Calculated properties

indium zinc oxide (amorphous, 5 In per 1 Zn), In atom (neighbours O at 2.11, 2.16, 2.19 and 2.24 Å; H at 1.78 Å; nearest metal In at 3.17 Å; 1.78 Å from the defect) at an O vacancy holding two H (charge +2; as one H on metal and a hydroxyl; the missing O was bonded to 3 In; nearest metals In at 2.0 Å, In at 2.3 Å, In at 2.7 Å, Zn at 2.8 Å and In at 3.5 Å) by HSE06 ΔSCF on r²SCAN geometries (remark: not checked against measurements; a learned potential made the glass; without the cell's charged background, about 0.2 eV higher per unit of positive charge) → ΔE_B(In 3d) with respect to the pristine-film In average 0.35 eV
unsupported 8-cation-layer HfO2 (210) slab cleaved from the antipolar Pbca phase, indexed on a 10.0 × 5.2 × 5.0 Å cell, with 3 H2O taken up on each face per 73 Å² cell by LDA on r²SCAN+rVV10 geometries (remark: the same calculation in r2SCAN+rVV10 missed its lab check) → surface formation energy (mean of both faces, relative to the crystal and free H2O at 0 K) 0.47 J/m², adsorption energy per H2O relative to the bare film (negative if favorable) -2.107 eV
dissociation of adsorbed RuCl4 into adsorbed RuCl3 and Cl on the H-covered, Al-terminated RuAl(100) surface (16.7 H nm⁻²), 1.07 nm² cell by rev-vdW-DF2 (remark: this method missed its lab check on clean surfaces' barriers; the layer rearranges into a higher form than its reference, and a lower one may exist; it may split as it lands) → energy barrier for the surface reaction from the adsorbed initial state 0.74 eV
Si on C's site near the interface of nitrided SiO2 on the polar faces of 4H-SiC, 3.1 Å into the 4H-SiC from interface 2, the C face, (000-1), of 4H-SiC against nitrided SiO2, at a site bonded to 4 Si by HSE (remark: one site in one model; a metastable level; this method missed its lab check) → fixed-geometry -1 → -2 level above the valence-band edge of 4H-SiC 2.89 eV, E_relax after vertical transition (-1 → -2) 0.45 eV, fixed-geometry -2 → -1 level above the valence-band edge of 4H-SiC 2.05 eV, E_relax after vertical transition (-2 → -1) 0.39 eV, offset ΔQ of the potential energy minima in the configuration coordinate diagram, -1/-2 1.4 amu^½ Å
clean (110) face of GaAs, reaction PH3(g) → PH2* + H* (dissociative adsorption; PH2 goes to the Ga atom and H to the N atom) at two bonded surface atoms (bare Ga and bare N), 1.35 nm² cell by r²SCAN+rVV10 → P-Ga bond length of the newly formed bond in the product 2.34 angstrom, H-N bond length of the newly formed bond in the product 1.03 angstrom
pristine Co(0001), ordered monolayer of the carboxylic acid C12H22O2 (R-COOH → RCOO* + ½ H2, R = undec-10-enyl) by r²SCAN+rVV10 on rev-vdW-DF2 geometries (remark: not checked against measurements; a small difference, which magnifies errors) → incremental reaction energy per added molecule (3.81 → 4.76 nm⁻², negative if exothermic) -1.9 eV, incremental reaction energy per added molecule (4.76 → 5.44 nm⁻², negative if exothermic) -1.8 eV
the reaction Rh(cod)(Cp)* → Rh(cyclo[CH2CH2CHCHCH2CHCHCH])(Cp)* + H* on Rh(100), cod: 1,5-cyclooctadiene by harmonic transition-state theory on optB88-vdW//rev-vdW-DF2 (remark: the same calculation in rev-vdW-DF2 missed its lab check on barriers; an adsorbate's ring lies on the surface, and has nearly left its metal) → log10 of the site-normalized backward rate constant in s⁻¹ at unit coverages, 300 °C -9.8
aniline adsorbed on hydroxylated α-Al2O3(1-102), with 4.1 terminal OH and 4.1 bridging OH per nm², coverage 0.82 per nm², intact by r²SCAN+rVV10 → minimum N-Al distance between adsorbate N and surface Al 2.03 angstrom, closest H···O hydrogen-bonding contact, adsorbate N-H as donor 1.81 angstrom, largest C-N bond length change upon adsorption 0.043 angstrom, largest N-H bond length change upon adsorption 0.025 angstrom
NH2-covered α-cristobalite SiO2(101) (coverage 4.9 nm⁻²), reaction N-H* + SiH2(NEt2)2 → N-SiH2(NEt2)* + HNEt2 (first ligand exchange), 1.63 nm² cell by r²SCAN+rVV10 (remark: not checked against measurements; the surface is metastable, as it has a lower form) → E(pre-reaction complex) − E(surface) − E(gas-phase reactant) -0.93 eV, reaction energy with reactants and products at infinite separation -0.41 eV, E(separated products) − E(separated reactants) at the best site found -0.56 eV, ΔE (separated reactants → adsorbed products, before desorption) -0.79 eV, ΔE for desorption of the volatile product 0.38 eV
m-ZrO2, pair made of an O monovacancy and Ca substituting for Zr, in its lowest form at each charge by r²SCAN (remark: not checked against measurements) → relaxation volume of the defect with charge -2, electron chemical potential at the VBM 8.0 Å3, relaxation volume for q = -2, E_F at the CBM 7.7 Å3, slope of defect formation energy vs. (001) biaxial tensile strain, charge state -2, Fermi level at VBM -137 meV/%, dE_f/dε (uniaxial stress ∥ [100], tensile ε > 0, q = -2, E_F = E_VBM) -106 meV/%
cleavage of the Ti–O bond by HF in water for the Ti(OH)F2-OTi(OH)3 cluster model of TiO2, 3 further explicit waters, etchant at 1 mol/L, a path on which the metal first binds the new group by B3LYP-D4/C-PCM (remark: this method missed its lab check; rough, as its top isn't a saddle; the metal has fewer neighbors than in many solids, so may react far more easily than its film; the metal may hold too few waters; ωB97M-V's barriers on metals are below measured ones; forms with a further bridge, which can be much lower, were left out) → ΔG(lower → upper point) at T = 25 °C using the barrier-determining pair from ωB97M-V 46.7 kJ mol⁻¹
SnO2(110) (rutile), hydroxylated, with 4.7 terminal OH/nm² and 4.7 bridging OH/nm², surface O atom (bonded to 2 Sn, and to In of the adsorbate; 0.7 Å below the adsorbate-free surface's top heavy atom; one of 2 alike) beside the adsorbed product of the step O-H* + O-InMe2* → (O)2InMe* + CH4 (earlier: InMe3 binds at O-H and loses Me as CH4), coverage 0.78 per nm² by HSE06 ΔSCF on r²SCAN+rVV10 geometries (remark: its lab check passed, but had no case like this; the product may have lower forms) → O 1s BE (vs. E_vac of the adsorbate-free surface, one-point calibration to experiment) 535.45 eV, O 1s CLS relative to the substrate component -0.58 eV
reactant complex of the gas-phase ligand exchange MoH2(EtCp)2 + Zn(C2H5)2 → MoH(C2H5)(EtCp)2 + ZnH(C2H5), singlet by ωB97X-D3(BJ) → r_Zn–H (bond formed during the reaction) 2.07 angstrom, Mayer bond order (MBO) of the Zn–H bond created during the reaction 0.12
diamond cubic Si, N at an interstitial site, charge -1 by r²SCAN (remark: rough, as an atom is too loosely held to be harmonic; its structure depends on the supercell's size) → on-site spring constant k_min of nitrogen in the most compliant direction 0.7 eV/Å², intermediate principal on-site spring constant k_mid of nitrogen 6.3 eV/Å², on-site force constant of N along the stiffest direction 61.9 eV/Å²
*CH3OH → *CH3O + *H on CH2CHCH2*-precovered Ru(0001), 2.9 CH2CHCH2* nm⁻², 1.02 nm² cell by rev-vdW-DF2 (remark: this method missed its lab check on clean surfaces' barriers; any barrier to entering the layer is left out) → transition-state energy relative to the gas-phase reactant -0.03 eV
wurtzite AlN (P63mc, hexagonal), pair made of H at an interstitial site and Mg substituting for Al, charge 0, Cs symmetry, local vibrational mode: the highest of 3, mainly a stretch of N-H by r²SCAN → v = 0 → 1 transition wavenumber in this mode's one-dimensional anharmonic potential 3078 1/cm, ν_anh(0→2) 5985 1/cm, anharmonically corrected fundamental band position after H-to-D exchange 2280 1/cm, ν(H)/ν(D) (anharmonic) 1.350, relative anharmonic correction to the harmonic frequency -5.1 %
RuTi (Pm-3m, cubic), Pd diffusion via vacancies, on Ti's site, paired with a vacancy of Ti by RPBE on r²SCAN geometries (remark: not checked against measurements; may not be converged with the cell's size) → binding energy of the solute–vacancy pair (positive values mean binding) -0.32 eV
cleavage of the Sn–O bond by H3PO4 in water for the Sn(OH)3-OSn(OH)3 cluster model of SnO2, 4 further explicit waters, etchant at 1 mol/L, a path on which the metal first binds the new group by ωB97M-V/C-PCM//B3LYP-D4 (remark: this method missed its lab check; includes the metal's uptake of water; the metal may hold too few waters; forms with a further bridge, which can be much lower, were left out) → ΔG of the reactant complex vs. separated reactants (25 °C) -109.1 kJ mol⁻¹, Gibbs free energy of the first transition state (Sn-O bond formation) relative to the separated reactants at 25 °C -81.4 kJ mol⁻¹, ΔG(separated reactants → intermediate) at 25 °C, with the bond still intact and a new ligand other than water on the metal -131.8 kJ mol⁻¹, relative free energy of the product complex (PC) at 25 °C, with the sum of the isolated reactants set to zero -109.3 kJ mol⁻¹
β-Si3N4(0001) with 6.0 NH2 and 6.0 NH per nm², reaction N-H* + SiH2(NMe2)2 → N-SiH2(NMe2)* + HNMe2 (first ligand exchange), 1.50 nm² cell by HSE06-D3(BJ)//r²SCAN+rVV10 (remark: not checked against measurements) → E(pre-reaction complex) − E(surface) − E(gas-phase reactant) -0.59 eV, reaction energy with reactants and products at infinite separation -0.47 eV, E(separated products) − E(separated reactants) at the best site found -0.52 eV, ΔE (separated reactants → adsorbed products, before desorption) -0.72 eV, ΔE for desorption of the volatile product 0.25 eV
bare Ir(111), Cl atom (in Cl3Ti; bonded to Ti, and to Ir of the surface; one of 2 alike) of the adsorbed product of the step TiCl4 → TiCl3* + Cl*, coverage 0.98 per nm² by PBEsol ΔSCF on r²SCAN+rVV10 geometries (remark: not checked against measurements; the product may have lower forms) → Cl 2p3/2 binding energy shift relative to Cl bonded to Ti in gas-phase TiCl4 (work function of the adsorbate-free surface added) -1.73 eV
amorphous InGaZnO_x (In/Ga/Zn molar ratio 3/2/1), O atom (bonded to 2 Ga and 1 Zn; 2.81 Å from the defect) at an O vacancy holding one H (charge -1; as H on metal; the missing O was bonded to 2 In, 1 Ga and 1 Zn; nearest metals Ga at 1.9 Å, Zn at 2.1 Å, In at 2.2 Å, In at 2.4 Å and In at 3.6 Å) by r²SCAN (remark: such values missed their lab check; a learned potential made the glass; it may ionize in a larger cell; metals trap two of the electrons, and in HSE06 such forms are almost never as stable as charge +1) → C_Q (e²qQ/h) of ¹⁷O 5.98 MHz, electric field gradient asymmetry parameter 0.24
adsorbed SiH2Cl on the silicon-terminated (110) surface of Mo3Si already bearing 3.0 CO per square nanometer, 1.35 nm² cell by rev-vdW-DF2 → nearest surface Mo distance from adsorbate Si 2.51 angstrom, nearest-neighbor distance from adsorbate Si to surface Si 2.73 angstrom, nearest surface Mo distance from adsorbate H 1.85 angstrom, longest silicon-hydrogen bond length in the adsorbate 1.69 angstrom, Si-Cl bond length of the adsorbed species 2.13 angstrom
c-In2O3, P substituting for O, charge +3, P relaxed off the site, like an interstitial beside a vacancy, no free-carrier scattering by r²SCAN + T-matrix and Boltzmann transport (remark: this method missed its lab check on dopants that give free carriers; the defect's scattering is probably a little low) → κ_ph (T = 300 K, n_def = 1 × 10¹⁷ cm⁻³) 13.4 W/(m·K), phonon heat conductivity for 1 × 10¹⁸ defects per cubic centimetre at 300 K 13.2 W/(m·K), phonon thermal conductivity at 300 K and a defect density of 1 × 10¹⁹ cm⁻³ 11.8 W/(m·K), κ_L at 300 K with 1 × 10²⁰ defects/cm³ 7.50 W/(m·K)
gaseous MoF, name: molybdenum monofluoride by G0W0@ωB97X-D3(BJ)//ωB97X-D3(BJ) (remark: not checked against measurements) → binding energy of occupied level 7 counted down from the HOMO, degenerate levels counted once 34.0 eV
antiparallel GaSe-type AlS/HfS2 heterobilayer (AlS on top) in AbC/BaaB stacking, sites lettered from the bottom, anions in capitals, strained to a common lattice by rev-vdW-DF2 with spin-orbit coupling (remark: not checked against measurements) → valence band maximum with respect to the top-side vacuum level, at 0.30 of the Γ→K distance -6.303 eV, layer-resolved VBM weight (layer 1, numbered bottom to top) 14 %, layer-resolved VBM weight (layer 2, numbered bottom to top) 86 %, E_CBM(M) − E_vac (top side) -5.380 eV, share of the CBM partial charge density in layer 1 from the bottom 100 %, share of the CBM partial charge density in layer 2 from the bottom 0.00 %
hydrogenated amorphous SiCN with 21 atomic percent hydrogen (simulated as Si46N32C26H28), reaction Si-N + HCl → Si-Cl + H-N of one molecule with one Si-N bond, at one 1.73 Å bond picked as typical, with the attacked Si bonded to 2 N and 2 C, and the leaving N to 3 Si at angles of 121° and 122° to the bond by rev-vdW-DF2 on r²SCAN+rVV10 geometries (remark: the same calculation in r2SCAN+rVV10 missed its lab check on reaction energies; the glass is a bond-switching model; this glass's gap and easiest reactions may be those of defects; the attacked bond doesn't fully break) → reaction energy ΔE referenced to the isolated molecule and the bare glass, negative if favorable 1.48 eV
thermal ALD of Cu on Cu(111) from Cu(hfac)2, then AlH3(N(CH3)3), doses: 10 Pa for 2 s then 100 Pa for 10 s, with 5 s purges, hfac: hexafluoroacetylacetonate by a mean-field microkinetic model on rev-vdW-DF2 (worse than guessing on published processes) (remark: this model missed its lab check; the precursor already loosens a ligand as it lands; the model has no sink for the precursor's carbon, so any that stays limits growth; the cycles deposit an excess of the co-reactant's metal, off the film's composition, with solid C favoured; the co-reactant alone keeps depositing its own metal) → net GPC (Cu, 100 °C) 2.8 atoms/nm², net GPC (Cu, 200 °C) 3.4 atoms/nm²
pristine Ta(110), ordered monolayer of the phosphonic acid C18H39O3P (R-PO(OH)2 → RPO3* + H2, R = octadecyl), 3.72 molecules per nm², 2 per cell by optB88-vdW on rev-vdW-DF2 geometries (remark: not checked against measurements; noisy by about 0.05 eV) → work function of the unfunctionalized surface 4.99 eV
bare WC(0001), ending in W, ordered monolayer of the carboxylic acid C11H5F17O2 (R-COOH → RCOO* + ½ H2, R = 1H,1H,2H,2H-perfluorodecyl), 2.28 molecules per nm², 1 per cell by BEEF-vdW on rev-vdW-DF2 geometries (remark: not checked against measurements; a carboxylate has bent over, and binds through its carbon too) → energy change per molecule on reaction of the gas with the uncoated surface (negative if energy is released) -1.76 eV
fourth transition state in the aqueous cleavage of the Si-Si bond of SiF3-Si(SiH3)2GeH3 (a cluster model of SiGe) by OH⁻, 3 further explicit waters, etchant at 1 mol/L, associative path; at this point: H transfer by ωB97M-V/SMD//B3LYP-D4 → intrinsic atomic orbital (IAO) charge on the Si center 2.01 e, charge of the departing Si atom in the intrinsic atomic orbital basis -0.31 e
zinc-blende SiC, Pt substituting for Si, 3C polytype, charge 0, spin 1, about Cs symmetry, nucleus: Si with 4 C at 1.84 to 1.88 Å, 3.13 Å from the atom with the most spin by HSE (remark: the ground state is unsure; the isotropic part lacks core polarization) → ²⁹Si A-tensor principal component of least magnitude 3.52 MHz, intermediate-magnitude principal value of the ²⁹Si hyperfine tensor 3.93 MHz, largest-magnitude principal component of A(²⁹Si) 4.50 MHz
rutile TiO2 (P42/mnm), Ru on Ti's site, charge +1, spin 3/2, about D2h symmetry, nucleus: O with 3 Ti at 1.95 to 1.97 Å, 3.55 Å from the atom with the most spin, mean of 4 alike by DD-PBE0 on HSE06 geometries → isotropic ¹⁷O HFCC -0.36 MHz, A_dip(¹⁷O) (A∥ = A_iso + 2A_dip) 0.27 MHz, e²qQ/h for ¹⁷O 1.48 MHz, N↑ − N↓ in the atom's Voronoi cell 0.006 electrons